Calculated properties

zinc-blende SiGe (F-43m, No. 216), P_Ge, an ordered alloy, charge +1, Td symmetry, local vibrational mode: the 2nd highest of 2, degenerate, in a phonon gap
functional: RPBE at r2SCAN's lattice
remark: its lab check passed, but had no case like this
harmonic wavenumber (64-site cell, one k-point): 249 cm-1

conversion of one adsorbed N2H4 to 2 adsorbed NH2 species on the iridium (111) surface precovered by CO at an areal density of 7.8 per nm², surface cell area 1.03 nm²
functional: rev-vdW-DF2
remark: not checked against measurements; the layer rearranges into a higher form than its reference, and a lower one may exist
reaction energy (each species adsorbed separately): -0.70 eV

amorphous GaZnO_x (Ga/Zn = 2/1), Ga atom (bonded to 4 O at 1.80 to 1.93 Å), no defects, quench #7
functional: LAK on r2SCAN geometries
remark: such values missed their lab check; a learned potential made the glass
quadrupole coupling C_Q of ⁷¹Ga: -17.5 MHz

carbon interstitial (C_i) in the vicinity of the SiO2–4H-SiC(1-100) interface, at a depth of 5.1 Å in amorphous SiO2 from interface 2, first shell of 1 O + 1 Si for defect charge +2 and 1 O + 2 Si for -2
functional: DFT-HSE06
remark: one site in one model; a metastable level; includes a wider rearrangement of the stack; the defect moves or rebonds away from this site; not converged with the cell's size; this method missed its lab check
transition level above valence band of 4H-SiC (+2/+1): 1.16 eV
transition level below conduction band of 4H-SiC (+2/+1): 1.97 eV
transition level above valence band of amorphous SiO2 (+2/+1): 3.53 eV
transition level below conduction band of amorphous SiO2 (+2/+1): 3.95 eV

dissociation of adsorbed Si2Cl6 into adsorbed SiCl2SiCl3 and Cl on I-covered, Si-terminated tetragonal MoSi2(112) (4.8 I nm⁻²), surface cell area 1.24 nm²
functional: rev-vdW-DF2
remark: this method missed its lab check on clean surfaces' barriers; the barrier may be too high, as the path starts above the reactants' lowest state; the surface itself rearranges; the layer rearranges into a higher form than its reference, and a lower one may exist
activation barrier from the adsorbed reactant: 1.88 eV
energy of the transition state relative to the gas-phase reactant: 1.50 eV

In-site-doped In2O3 (Ia-3) with [Nb]/([Nb] + [In]) = 1.56% (4.8×10²⁰ cm⁻³), periodic neutral impurity centers of point group 2, first coordination shell of 6 O, pristine r2SCAN lattice vectors, non-SOC calculation
functional: LAK on r2SCAN geometries
remark: the same calculation in HSE06 missed its lab check
optical effective mass of the electrons: 0.401 m_e
unscreened plasma energy: 1.81 eV

elementary step PtCl2(CO)2* → PtCl(CO)2* + Cl* on the I-precovered (5.7 per nm²) Si-terminated PtSi(011) surface, axes b < a < c, surface cell area 1.58 nm²
functional: harmonic transition-state theory on r2SCAN+rVV10//rev-vdW-DF2
remark: the same calculation in rev-vdW-DF2 missed its lab check on clean surfaces' barriers; the surface itself rearranges; it may split as it lands; the barrier may be far too high, as the top wasn't joined to the reactant; no saddle, as the path falls straight to the products; may be too fast, as any rise to the separated fragments isn't counted
log10 of the forward rate constant in s⁻¹ (200 °C): 4.6
log10 of the forward rate constant in s⁻¹ (300 °C): 5.9
log10 of the forward rate constant in s⁻¹ (400 °C): 6.9

the aqueous cleavage of the Al-N bond of Al(OH)2(H2O)-NHAl(OH)2(H2O) (a cluster model of AlN) by HCl, 3 further explicit waters, etchant at 1 mol/L, its parts already together, an alternative to the lowest path found, a path on which the metal first binds the new group
functional: DLPNO-CCSD(T)/CBS//B3LYP-D4 plus ωB97M-V/SMD solvation
remark: this method missed its lab check; the metal has fewer neighbors than in many solids, so may react far more easily than its film; the metal may hold too few waters; ωB97M-V's barriers on metals are below measured ones; forms with a further bridge, which can be much lower, were left out
Gibbs energy barrier at 25 °C (largest rise from the reactants or any minimum reached first): 64.1 kJ/mol

interface model of orthorhombic Hf0.5Zr0.5O2(100) on a-SiO2, Hf atom (bonded to 6 O at 1.99 to 2.31 Å; 5.5 Å from the defect's centre; 1.4 Å into the orthorhombic Hf0.5Zr0.5O2 from the interface) at an O vacancy with added 2 H (charge +4; 0.4 Å into the amorphous SiO2 from the interface) in a stack
functional: PBEsol ΔSCF on HSE06 geometries
remark: atoms' shifts narrowly missed their lab check; one small model of the interface; the alloy is an ordered stand-in; the passivant doesn't stay bonded at the defect; the frozen core made Hf's shifts 21% too large in test molecules
core-level Hf 4f binding-energy shift (relative to the same atom without the defect): 0.85 eV
initial-state part of the Hf 4f shift (relative to the same atom without the defect): 0.90 eV
final-state (screening) part of the Hf 4f shift (relative to the same atom without the defect): -0.05 eV

amorphous Ga-Zn oxide (Ga:Zn = 1:1), Ga atom (bonded to 4 O; 3.91 Å from the defect) at interstitial H (charge -1; as H on metal; nearest metals Zn at 1.6 Å, Ga at 1.8 Å, Zn at 2.4 Å, Ga at 3.0 Å and Zn at 3.1 Å)
functional: HSE06 on r2SCAN geometries
remark: such values missed their lab check; a learned potential made the glass; usually not the lowest form at this charge
quadrupole coupling C_Q of ⁷¹Ga: -8.0 MHz

NiCl2(10-14), reaction Ni(acnac)* + Cl* + Hacnac(g) → Ni(acnac)2* + HCl(g) (acnac = 4-iminopent-2-en-2-olate) at a top Ni atom (originally bonded to 5 Cl), 1.44 nm² surface cell
functional: RPBE//r2SCAN+rVV10
remark: not checked against measurements
reaction energy of the ligand's uptake: 0.97 eV

hydroxylated (111) surface of MgO with a bridging OH coverage of 13.1 nm⁻², W atom (in F5W; bonded to 5 F, and to O of the surface) of reacted WF6 (split into F5OW (with O from the slab, with no bond to the surface) and F (on Mg)), θ = 1.09 nm⁻²
functional: r2SCAN ΔSCF on r2SCAN+rVV10 geometries
remark: its lab check passed, but had no case like this; its calibration, in a metal, may not carry over; other products may be lower; less sure, as electrons probably drifted into a level that the hole pulls down; less sure for a transition metal in a compound
core-level W 4f7/2 binding energy (from the vacuum level of the adsorbate-free surface, calibrated to one measured line): 39.90 eV

bare W(110), C atom (in C8H21N2Si; bonded to 3 H and C, and to W of the surface) of reacted SiH2(NEt2)2 (split into C8H21N2Si (on W) and H (on W)), coverage 0.67 per nm²
functional: r2SCAN on r2SCAN+rVV10 geometries
remark: other products may be lower
Bader charge of C (ground state): -0.09 e
Bader charge of C (with the core hole, counting its charge): -1.12 e
adsorbate's gain of Bader electrons with the core hole (which overstates the charge transfer): 0.61

reaction Cu(dmap)2* → Cu(dmap)* + dmap* on Al-terminated θ-CuAl2(001) precovered with 5.5 C2H5 per nm², 1.83 nm² cell, dmap: 1-dimethylamino-2-propoxide
functional: RPBE//rev-vdW-DF2
remark: the surface itself rearranges; the layer rearranges into a higher form than its reference, and a lower one may exist; an adsorbed state may be short-lived; it may split as it lands; the reactant is unbound in this method, so this means little
activation barrier from the adsorbed reactant: 0.53 eV

reaction Co(CH3N(CH3)CH2CHN(CH3)CH3)Cl* → CoCl* + CH3N(CH3)CH2CHN(CH3)CH3* on Co(0001)
functional: rev-vdW-DF2
remark: an earlier saddle may be higher
Co-C distance in the transition state (breaking bond): 2.53 Å
magnitude of the transition state's imaginary frequency (rigid slab): 108 cm-1
net Bader charge on the adsorbate in the transition state: -0.40 e
zero-point correction to the forward barrier: -0.07 eV

trimolybdenum silicide (Pm-3n, No. 223), Hf_Mo
functional: PBEsol on r2SCAN geometries
remark: not checked against measurements
solution energy (against bulk Hf and bulk Mo): -0.10 eV

[GeCl3]- (solvent: water), trigonal pyramidal, spin multiplicity 1
functional: B3LYP-D4/C-PCM with no outer waters
bond length from Ge to Cl: 2.361 Å

solution-phase ionization [Ni(C10H13N2O8)]⁻ + H2O ⇄ [Ni(C10H12N2O8)(H2O)]²⁻ + H⁺ (solvent: water), ligand, in any protonation state: ethylenediaminetetraacetate
functional: r2SCAN-D4/SMD//B3LYP-D4 with 12 explicit outer waters
remark: the same calculation in ωB97M-V/SMD missed its lab check; the method's mean absolute error on like measurements is 2.6 log units; a species may have a lower form
pKa at 25 °C: 3.5

tantalum nitride (P-62m, No. 189), zinc diffusion by exchange with a vacancy, on the Ta sublattice, in a pair with one Ta vacancy
functional: DFT-r2SCAN
remark: not checked against measurements; may not be converged with the cell's size
solute-vacancy binding energy (positive if they attract): -0.21 eV

Ru(0001), with a quarter layer of O in hcp hollows (2×2), C atom (in C6H6, which has no bond to the surface; bonded to H and 2 C; one of 6 alike) of reacted (benzene)(1,3-cyclohexadiene)ruthenium (split into C6H8Ru (on O and Ru) and C6H6 (with no bond to the surface)), coverage 0.99 per nm²
functional: r2SCAN on r2SCAN+rVV10 geometries
remark: other products may be lower; a charge-transfer final state, so the main line may lie higher
Bader charge of C (with the core hole, counting its charge): -1.27 e
adsorbate's gain of Bader electrons with the core hole (which overstates the charge transfer): 0.67

HBr-treated MoO3(010) (alpha phase, bare before treatment, 3.1 molecules adsorbed per nm²), 1.29 nm² surface cell
functional: r2SCAN+rVV10
remark: a rebuilt layer, which a real surface needn't reach; from a provisional projection; the slab may be too thin
mean ICOHP of the intact back bonds to Mo before the modification (surface O bonded to 1 H of the added atoms): -5.21 eV
mean ICOHP of the intact back bonds to Mo after the modification (surface O bonded to 1 H of the added atoms): -4.66 eV

single In impurity atom in densified SiO2 glass, net charge +1, Fermi energy at midgap, cell average over ground-state sites
functional: DFT-r2SCAN
remark: not checked against measurements; the glass is a bond-switching model
solution energy (against bulk In): 0.53 eV
solution energy (against a free In atom): -1.87 eV

*CH3CH(CH3)OH → *CH3C(CH3)OH + *H on Rh(111) predosed with chlorine to 6.0 atoms nm⁻², surface cell area 1.01 nm²
functional: harmonic transition-state theory on r2SCAN+rVV10//rev-vdW-DF2
remark: the same calculation in rev-vdW-DF2 missed its lab check on clean surfaces' barriers; the barrier may be too high, as the path starts above the reactants' lowest state; the barrier may be too low, as DFT didn't follow the whole path; any barrier to entering the layer is left out; the slab's lower magnetic state isn't used; may be too fast, as any rise to the separated fragments isn't counted
log10 of the reaction probability per collision from the gas (300 °C, if the layer doesn't block it): -3.8

the gas-phase reaction ScCl3(py) → ScCl3 + pyridine, py: pyridine
functional: a collision-limit estimate on r2SCAN-D4//PBE0-D3(BJ)
remark: not checked against measurements
log10 of an upper bound on the high-pressure rate constant in s⁻¹ (200 °C): -0.2
log10 of an upper bound on the high-pressure rate constant in s⁻¹ (300 °C): 3.0
log10 of an upper bound on the high-pressure rate constant in s⁻¹ (400 °C): 5.2

Si2Cl6 adsorbed on fluorinated anatase TiO2(101), with 5.2 terminal F and 5.2 bridging F per nm², coverage 0.86 per nm², intact
functional: r2SCAN+rVV10
remark: not checked against measurements
adsorption energy (negative if bound): -0.50 eV

Ge(110) with H termination away from the reaction site, reaction GeCl3* + H* → GeCl2* + HCl(g) (elimination from an adsorbed fragment; the group's Cl leaves with the other site's H) at two bonded surface atoms (Ge-GeCl3 and Ge-H), 1.36 nm² surface cell
functional: r2SCAN+rVV10
zero-point correction to the activation barrier: -0.05 eV
zero-point correction to the reaction energy (to the separated products): -0.07 eV

α-cristobalite SiO2(101) with a single-silanol surface concentration of 4.9 × 10¹⁴ cm⁻², reaction O-Ta(NMe2)4* + H2O + H2O → O-Ta(NMe2)3(OH)* + HNMe2 + H2O (co-reactant's ligand exchange; following O-H* + Ta(NMe2)5 → O-Ta(NMe2)4* + HNMe2; the grafted Ta is bonded to one O of the surface), 1.63 nm² supercell
functional: HSE06-D3(BJ)//r2SCAN+rVV10 with a ωB97M-V cluster correction
remark: r2SCAN+rVV10 missed its lab check on barriers; a barrierless path may exist
activation barrier (from the adsorbed state): 0.35 eV
transition-state energy (relative to the separated reactants): -0.82 eV
reverse barrier (from the adsorbed products): 0.90 eV
overall barrier (largest rise from any state to a later one, desorption included): 1.26 eV

baddeleyite-type hafnium oxide, Sr_Hf-Ba_Hf associate, lowest formation energy configuration for each q
functional: DFT-HSE06
remark: not checked against measurements
relaxation volume (charge -2, Fermi level at the valence band top): 28.8 Å³
relaxation volume (charge -2, Fermi level at the conduction band bottom): 28.7 Å³
slope of the formation energy with tensile biaxial strain in the (001) plane (charge -2, Fermi level at the valence band top): -602 meV/%
slope of the formation energy with tensile strain under uniaxial stress along [100] (charge -2, Fermi level at the valence band top): -303 meV/%

amorphous Ga-Zn oxide (Ga:Zn = 5:1), O atom (bonded to 3 Ga; 3.58 Å from the defect) at an O vacancy holding one H (charge -1; as H on metal; the missing O was bonded to 3 Ga; nearest metals Ga at 1.6 Å, Ga at 1.7 Å, Ga at 2.2 Å, Ga at 3.2 Å and Ga at 3.3 Å)
functional: DFT-r2SCAN
remark: such values missed their lab check; a learned potential made the glass; metals trap two of the electrons
quadrupole coupling C_Q of ¹⁷O: -4.65 MHz
field-gradient asymmetry η: 0.62

Si3H8* → SiH3SiHSiH3* + H* step on Si-terminated CoSi2(111) at an acetylacetonate (acac) precoverage of 3.4 nm⁻², 1.49 nm² cell, acac: acetylacetonate
functional: rev-vdW-DF2
remark: the layer has a lower arrangement that the search missed; the barrier may be too high, as the path starts above the reactants' lowest state; the surface itself rearranges; the layer rearranges into a higher form than its reference, and a lower one may exist; the barrier may be too low, as DFT didn't follow the whole path
Si-H distance in the transition state (breaking bond): 1.82 Å
magnitude of the transition state's imaginary frequency (rigid slab): 236 cm-1
net Bader charge on the adsorbate in the transition state: -0.61 e
zero-point correction to the forward barrier: -0.11 eV

AlHI2* → AlI2* + H* on the Al-terminated NiAl(100) surface
functional: harmonic transition-state theory on optB88-vdW//rev-vdW-DF2
remark: the same calculation in rev-vdW-DF2 missed its lab check on barriers
log10 of the forward rate constant in s⁻¹ (200 °C): 9.1
log10 of the forward rate constant in s⁻¹ (300 °C): 9.8
log10 of the forward rate constant in s⁻¹ (400 °C): 10.2
log10 of the reaction probability per collision from the gas (300 °C): 0.0

gaseous Cu(OH)(iPr-amd), name: (N,N'-diisopropylacetamidinato)(hydroxo)copper
functional: G0W0@ωB97X-D3(BJ)//ωB97X-D3(BJ)
remark: not checked against measurements
binding energy of occupied level 25 (counted from the highest, with levels of like energy grouped): 13.0 eV
binding energy of occupied level 26 (counted from the highest, with levels of like energy grouped): 13.3 eV
binding energy of occupied level 27 (counted from the highest, with levels of like energy grouped): 13.5 eV
binding energy of occupied level 28 (counted from the highest, with levels of like energy grouped): 13.6 eV
binding energy of occupied level 29 (counted from the highest, with levels of like energy grouped): 13.7 eV
binding energy of occupied level 30 (counted from the highest, with levels of like energy grouped): 13.8 eV